DFT results

formula & symmetry & case & functional & remark & result \\
\hline
the gas-phase dissociative ionization e⁻ + HfCl2(NH2) → HfCl2⁺ + NH2 + 2 e⁻ & - & - & PBE0-D3(BJ)//ωB97X-D3(BJ) & not checked against measurements & thermochemical threshold E$_{th}$(0 K) 11.97 eV \\
bare α-Al2O3(0001) & - & C atom (in C4H12NSi; bonded to 3 H and N; one of 2 alike) of the adsorbed product of the step SiMe2(NMe2)2 → SiMe2(NMe2)* + NMe2*, coverage 0.73 per nm² & HSE06 ΔSCF on r2SCAN+rVV10 geometries & not checked against measurements; the product may have lower forms & C 1s XPS chemical shift vs. C bonded to 3 H and one N in gas-phase BDMADMS -0.30 eV \\
wurtzite gallium nitride & P6$_3$mc, #186 & Mg$_{\mathrm{Ga}}$–H$_{\mathrm{i}}$, charge 0, Cs symmetry, local vibrational mode: the highest of 4, mainly a stretch of N-H & DFT-r2SCAN & - & change in harmonic wavenumber upon deuteration at the defect's H site -894.1 cm-1; H/D wavenumber ratio in the harmonic approximation on deuteration of the defect 1.369; ν$_{harm}$(¹⁵N) − ν$_{harm}$(¹⁴N) for substitution of one N at a distance of 1.03 Å from the defect H -7.1 cm-1 \\
hydroxylated m-ZrO$_2$(-111) surface (4.5 bridging OH/nm²) & - & reaction Ru(tmm)(CO)3 → Ru(tmm)(CO)2* + CO (Ru(tmm)(CO)3 = tricarbonyl(trimethylenemethane)ruthenium), 1.33 nm² cell, gas at 10 Pa & transition-state theory on rev-vdW-DF2//r2SCAN+rVV10 & this method missed its lab check on sticking probabilities & log₁₀ of the net reaction rate per surface site (s⁻¹) at 150 °C, side reactions ignored -12.5; log₁₀ of the net reaction rate per surface site (s⁻¹) at 250 °C, side reactions ignored -10.3; log₁₀ of the net reaction rate per surface site (s⁻¹) at 350 °C, side reactions ignored -8.8; log₁₀ of the net reaction rate per surface site (s⁻¹) at 450 °C, side reactions ignored -7.6 \\
cubic boron arsenide & F-43m, #216 & Si$_{\mathrm{As}}$ center, charge -1, atom: Si with 4 B at 2.03 Å, part of the defect & HSE06 ΔSCF on r2SCAN geometries & such values missed their lab check; the frozen core may make Si's shifts 10 to 20% too large & Si 2p binding energy minus that of silicon substituting for boron in charge state +1 -2.69 eV \\
the gas-phase ion-pair formation e⁻ + InH(NEt2) → In(NEt2)⁺ + H⁻ + e⁻ & - & - & ωB97M-V//ωB97X-D3(BJ) & not checked against measurements & thermochemical threshold E$_{th}$(0 K) 7.04 eV \\
amorphous SiO2 of ordinary density, built by bond switching & - & - & r2SCAN+rVV10 & the glass is a bond-switching model & density 2.27 g/cc \\
wurtzite Al$_{0.67}$Sc$_{0.33}$N(0001) film sandwiched between Ti-terminated TiN(111) electrodes under short-circuit conditions & - & 8 cation planes thick, ordered alloy with zigzag chains of the rarer cation, rock-salt TiN strained to fit the film, abrupt single-domain model, with 1/3 N removed for each outermost cation at its top interface, polarized away from the top interface, planes counted from the interface that the polarization points away from & r2SCAN+rVV10 & not checked against measurements; the electrode is strained by up to 5.6% & out-of-plane polar displacement of cations relative to anions in cation layer 2 0.54 Å; out-of-plane polar displacement of cations relative to anions in cation layer 3 0.54 Å; out-of-plane polar displacement of cations relative to anions in cation layer 4 0.54 Å; out-of-plane polar displacement of cations relative to anions in cation layer 5 0.55 Å; out-of-plane polar displacement of cations relative to anions in cation layer 6 0.55 Å; out-of-plane polar displacement of cations relative to anions in cation layer 7 0.54 Å \\
SiH$_3$* on Rh(211) & - & 1.07 nm² cell & rev-vdW-DF2 & at best metastable in rev-vdW-DF2 & mean energy of formation per adsorbate from SiH$_4$(g) and H$_2$(g) at 0.9 per nm² -2.49 eV \\
the second intermediate in the aqueous cleavage of the Si-N bond of Si(NH2)F2-N(SiH3)2 (a cluster model of silicon nitride) by HF & - & 3 further explicit waters, etchant at 1 mol/L, associative path; at this point: adduct & B3LYP-D4/C-PCM & - & d(Si–N) for the bond to the leaving group 1.796 Å; new-bond length d(Si–O) 1.936 Å; angle between the newly formed bond and the leaving-group bond 177 degrees \\
bare (111) face of copper & - & reaction HfCp(NMe2)3 → C11H22HfN3* + H* (by C-H scission; HfCp(NMe2)3 = (cyclopentadienyl)tris(dimethylamido)hafnium) at a full inhibitor layer of 2,2,6,6-tetramethyl-3,5-heptanedione (enol) (bound by Hthd → C11H19O2* + ½ H2; 1.3 per nm²), less one molecule per cell,, 1.48 nm² cell, gas at 10 Pa & transition-state theory on r2SCAN+rVV10 & not checked against measurements; the inhibitors move aside, over an unknown barrier; with estimated vibrations & Arrhenius parameter E$_a$ for the rate constant from the adsorbed state at 250 °C 0.53 eV; log10 of the forward prefactor in s⁻¹ at 250 °C, with the adsorbed state as the initial state 12.7; base-10 logarithm of the unimolecular rate constant from the adsorbed state in s⁻¹ at 250 °C 7.6; log10 γ (γ = reaction probability per collision) at 250 °C 0.0 \\
surface reaction CH$_3$CH_ads → CH$_2$CH_ads + H_ads on single-crystal Ru(10-15) & - & - & optB88-vdW//rev-vdW-DF2 & the same calculation in rev-vdW-DF2 missed its lab check & forward barrier E$_a$,fwd, referenced to the adsorbed reactant 0.34 eV \\
clean TiN(100) & - & reaction pyrrole → C4H4N* + H* (by C-H scission, on the surface's metal atoms), 1.16 nm² cell & rev-vdW-DF2//r2SCAN+rVV10 & r2SCAN+rVV10 missed its lab check on barriers & activation energy E$_a$ referenced to the adsorbed state 1.74 eV; transition-state energy referenced to the reactants at infinite separation 1.07 eV \\
amorphous oxide of Ga and Zn in the atomic ratio 1:5 & - & H atom (of a hydroxyl; nearest O at 0.975 and 2.07 Å; its O has Zn at 2.05 Å (which has 4 O), Zn at 2.06 Å (3 O), Zn at 2.22 Å (4 O)) at an O vacancy holding two H (charge +2; as one H on metal and a hydroxyl; the missing O was bonded to 4 Zn; nearest metals Zn at 2.1 Å, Zn at 2.2 Å, Zn at 2.3 Å, Zn at 2.8 Å and Zn at 3.7 Å) & DFT-r2SCAN & such values missed their lab check, which had only other elements; a learned potential made the glass & quadrupolar coupling C_Q(²H) 0.268 MHz; electric field gradient asymmetry parameter 0.03 \\
polar o-HfO$_2$ co-doped on the cation sublattice with La (12.5%) and Ta (12.5%) & - & stress-free, one quasi-random Hf24La4Ta4O64 cell & r2SCAN+rVV10 & the polar phase is strongly distorted & volume per cation site 34.97 Å^3; mean polar displacement of the anions from their fluorite sites 0.180 Å \\
bare C54-TiSi2(001) & - & reaction Ru(cymene)(chd) → C16H21Ru* + H* (by C-H scission; Ru(cymene)(chd) = (1,3-cyclohexadiene)(p-cymene)ruthenium), 1.57 nm² cell & optB88-vdW//r2SCAN+rVV10 & not checked against measurements; the slab has a lower form & adsorbed-product state energy with respect to the isolated reactants -3.25 eV \\